DFT results

| crystal | case | method | remark | result |
|---|---|---|---|---|
| amorphous In-Zn oxide (In:Zn = 2:1) | In atom (bonded to 6 O; 3.38 Å from the defect) at an O vacancy holding two H (charge 0; as two H on metals; the missing O was bonded to 2 In and 2 Zn; nearest metals In at 2.1 Å, Zn at 2.2 Å, Zn at 2.3 Å, In at 2.3 Å and Zn at 3.3 Å) | r2SCAN meta-GGA | such values missed their lab check, which had only other elements; a learned potential made the glass | quadrupole coupling constant C_Q of ¹¹⁵In -279 MHz; EFG asymmetry parameter η 0.76 |
| N replacing O in the Pt(111)/m-HfO2(010)/Pt(111) MIM stack | 1.3 Å from the outermost atomic plane of the electrode at interface 1, coordinated by 2 Hf and 1 Pt, 9.4×10¹³ cm⁻² | DFT (PBEsol) | one site in one model; the defect moves or rebonds away from this site | Bader electron transfer from the defect to the electrode -0.04; q_B(N), the net Bader charge -0.94 e |
| polar Pca2₁ phase of Hf0.5Zr0.5O2 with 3.12 cat.% Mg and compensating vacancies on 1.56% of O sites | (111) epitaxial film, biaxial strain of 0%, alloy modelled by one Zr16Hf15MgO63 SQS, spatially uniform switching where the spacer layers turn polar and the polar layers turn into spacers | DFT-LDA | not checked against measurements | energy barrier for polarization reversal 54.4 meV per formula unit; relative energy of the reversed state (initial state = 0, dopants not redistributed) 20.7 meV per formula unit; half the switched polarization along c 52.8 μC/cm2 |
| MoF6* → MoF5* + F* on Mo(110) precovered with 5.3 CH3/nm² | slab cell with a surface area of 1.12 nm² | harmonic transition-state theory on optB88-vdW//rev-vdW-DF2 | the same calculation in rev-vdW-DF2 missed its lab check on clean surfaces' barriers; the barrier may be too high, as the path starts above the reactants' lowest state; may be too fast, as any rise to the separated fragments isn't counted | log10 of the forward rate coefficient in s⁻¹ at 200 °C 7.4; log10 of the forward rate coefficient in s⁻¹ at 300 °C 8.3; log10 of the forward rate coefficient in s⁻¹ at 400 °C 9.0; log10 of the reactive uptake coefficient at 300 °C, excluding site blocking by the layer 0.0 |
| isolated Sc⁰–Ga⁰ atom pair | lowest-energy electronic state found | scalar-relativistic r²SCAN | - | highest occupied orbital eigenvalue ε_H at 0.5 Å -3.75 eV; highest occupied orbital eigenvalue ε_H at 0.6 Å -3.37 eV; highest occupied orbital eigenvalue ε_H at 0.7 Å -3.82 eV; highest occupied orbital eigenvalue ε_H at 0.8 Å -3.72 eV; highest occupied orbital eigenvalue ε_H at 0.9 Å -3.30 eV; highest occupied orbital eigenvalue ε_H at 1 Å -2.82 eV |
| chlorine-on-oxygen substitutional defect in InGaZnO4 (amorphous) | charge +1, as a chloride ion, with Cl bonded to Zn at 2.39 Å, In at 2.53 Å | r2SCAN meta-GGA | a learned potential made the glass | highest harmonic wavenumber of the defect with the host atoms frozen 276 1/cm; Bader charge q_Bader of that Cl -0.67 e |
| a-Si3N4 slab terminated by NH2 (4.3 nm⁻²) and NH (4.3 nm⁻²) | Si2Cl6 adsorbed, in-plane cell area 1.16 nm² | transition-state theory on HSE06-D3(BJ)//r²SCAN+rVV10 | not checked against measurements; includes a surface proton's move; one patch of a glass that a learned potential made; the slab has a lower form | activation energy of non-dissociative desorption at 250 °C (Arrhenius) 1.43 eV; log10 of the molecular desorption rate constant in s⁻¹ at 150 °C 2.1; log10 of the molecular desorption rate constant in s⁻¹ at 250 °C 5.4; log10 of the molecular desorption rate constant in s⁻¹ at 350 °C 7.6; log10 of the molecular desorption rate constant in s⁻¹ at 450 °C 9.1 |
| surface reaction CoO(CH2CHCH2)_ads → CoO_ads + CH2CHCH2_ads over Co(0001) | - | RPBE//rev-vdW-DF2 | this method puts whole depositions too far uphill | ΔE of reaction with adsorbates at infinite separation 0.41 eV |